When cubic Cs₂PtCl₆(100) on a HfO₂(010) (Pbca) substrate is calculated with r2SCAN+rVV10 with HSE06 band edges, the valence band offset of Cs₂PtCl₆ with respect to HfO₂ is 0.74 eV and the conduction band offset of Cs₂PtCl₆ with respect to HfO₂ is -2.12 eV.